otherwise H-saturated Si(110) surface, band of the Si-H stretch of SiH bonded to three Si (2 modes per cell) beside the reacting site before the step SiH2Cl2(g) → SiHCl2* + H* (at two bonded surface atoms (bare Si and bare Si)), 1.3 nm² cell
functional: rev-vdW-DF2
intensity-weighted centroid of the harmonic frequencies: 2061 1/cm

α-cristobalite SiO2(101) with 4.9 single silanols per nm², reaction O-H* + SiH3Cl → O-SiH3* + HCl (first ligand exchange), 1.63 nm² cell
functional: r2SCAN+rVV10
ZPE contribution to E_a (from the adsorbed state): 0.03 eV
ZPE correction to the TS energy (relative to separated reactants): 0.06 eV
ΔZPE_ads (pre-reaction state): 0.03 eV
zero-point energy correction to the reaction energy (separated reactants to separated products): -0.10 eV

Ta4N3 [I4/mmm, tetragonal], Al_i diffusion, vacancy-ordered rock-salt structure
functional: RPBE on r2SCAN geometries
remark: not checked against measurements
migration barrier within the (001) plane: 2.89 eV
upper-bound activation energy for migration in three dimensions: 3.92 eV
solution energy at the highest saddle point, relative to bulk Al: 8.54 eV

an O vacancy near the interface of Al2O3 on In-terminated InP(001), 5.8 Å into the amorphous Al2O3 from interface 1, the upper cation-terminated (001) face of InP against Al2O3, at a site bonded to 3 Al
functional: HISS
remark: one site in one model; a nearby site is lower; a lower state of another sort isn't counted; not converged with the cell's size; a lower structure may be missing; the same calculation in HSE06 missed its lab check
effective correlation energy U_eff at charge state +1: -0.80 eV

amorphous gallium-zinc oxide (1:1 Ga:Zn), Ga atom (bonded to 4 O; 2.93 Å from the defect) at an O vacancy holding two H (charge +2; as one H on metal and a hydroxyl; the missing O was bonded to 2 Ga and 1 Zn; nearest metals Ga at 1.7 Å, Ga at 1.9 Å, Zn at 2.3 Å, Zn at 2.7 Å and Ga at 3.4 Å)
functional: HSE06 on r2SCAN geometries
remark: such values missed their lab check; a learned potential made the glass
⁷¹Ga quadrupolar coupling constant C_Q: 21.1 MHz

4H-SiC [P63mc], Si on C's site next to Ti on Si's site, 4H polytype, charge +3, spin 1/2, on the quasi-cubic site of C and the quasi-cubic site of Si, about Cs symmetry, nucleus: Ti with 2 Si at 2.25 to 2.29 Å and 4 C at 2.33 to 2.63 Å, part of the defect and with the most spin
functional: PBEsol on HSE06 geometries
remark: transition-metal guests' couplings missed their lab check; the ground state is unsure; the orbital term is left out, and may be large
axial component of the ⁴⁷Ti hyperfine tensor, (A∥ − a_iso)/2: 7.72 MHz

ZnInGaO4 [R3m], interstitial Mg, ordered model, charge +2, no free-carrier scattering, 1e20 defects/cm³
functional: r2SCAN + T-matrix and Boltzmann transport
remark: this method missed its lab check on dopants that give free carriers; the defect's scattering is probably a little low; the real, disordered material conducts heat much less well
mean defect scattering rate of 0.5 THz phonons: 0.035 ns⁻¹
mean defect scattering rate of 1 THz phonons: 0.53 ns⁻¹
mean defect scattering rate of 1.5 THz phonons: 3.6 ns⁻¹
mean defect scattering rate of 2 THz phonons: 11 ns⁻¹

monoclinic (P21/c) HfO2 with Y on 6.25% of the cation sites and Ta on 6.25% of the cation sites, clamped to the polar phase's (001) plane at 0% biaxial strain, in its own lowest orientation, one quasi-random Hf28Y2Ta2O64 cell
functional: HSE06 on r2SCAN+rVV10 geometries
remark: not checked against measurements
highest occupied state relative to that of the polar Pca2_1 film (anion alignment): -0.05 eV
conduction band minimum relative to that of the polar Pca21 film (aligned at the anions): -0.11 eV

amorphous indium-zinc oxide (1:3 In:Zn), O atom (bonded to 3 In and 1 Zn; to 2 In and 2 Zn without the defect; 2.99 Å from the defect) at an O vacancy holding two H (charge 0; as two H on metals; the missing O was bonded to 3 In and 1 Zn; nearest metals In at 1.7 Å, Zn at 2.3 Å, In at 2.4 Å, In at 2.7 Å and In at 3.6 Å)
functional: r²SCAN
remark: not checked against measurements; a learned potential made the glass; with the core hole its sign may differ
initial-state O 1s binding energy relative to the average for oxygen in the defect-free film: -0.23 eV
initial-state contribution to the O 1s binding energy shift, referenced to the same atom with no defect present: -0.19 eV

(10-10) surface of AlN with one OH group bound to each outermost aluminum atom and one hydrogen atom to each outermost nitrogen atom, surface O atom (bonded to H and Al, and to In of the adsorbate; donating an H bond to O; level with the adsorbate-free surface's top heavy atom) beside the adsorbed product of the step O-H* + InMe3 → O-InMe2* + CH4, coverage 1.08 per nm²
functional: r2SCAN on r2SCAN+rVV10 geometries
remark: the surface is metastable, as it has a lower form; the product may have lower forms
ground-state partial charge on O from Bader analysis: -1.47 e
QTAIM charge of O in the presence of the core hole, including the hole's charge: -0.89 e

a shorted capacitor of polar (Pca21) Hf0.5Zr0.5O2 (001) between W(110) electrodes, 8 cation planes thick, ordered alloy, bcc W strained to fit the film, single domain, polarization counted from cubic fluorite, with Ga in place of all the outermost cations and 1/2 O removed for each outermost cation at its top interface
functional: PBEsol on r2SCAN+rVV10 geometries
remark: not checked against measurements; an interface reacted
difference in average electron barrier height of the two interfaces (polarization up minus down): -0.68 eV
energy difference between polarization states (up minus down): -1.22 J m⁻²

the reaction SiHI2* → SiI2* + H* on Si-terminated Mo3Si(110) precovered with 14.8 N per nm², 1.35 nm² cell
functional: rev-vdW-DF2
remark: the layer has a lower arrangement that the search missed; the surface itself rearranges; counts from the reactant's rearranged layer; the top may be too high, as its layer is in a higher form than the reactant's; may include a further rebuilding of the surface
d_TS(Si-H), breaking bond: 1.91 Å
magnitude of the TS imaginary frequency with the slab atoms held fixed: 80 1/cm
net QTAIM charge on the adsorbate in the transition state: -0.47 e
ZPE correction to E_a,fwd: -0.05 eV